Simulation summary

r²SCAN predicts that Dy$_3$Lu$_2$Te$_7$ (C2/m) has a formation energy of -1.6 eV/atom.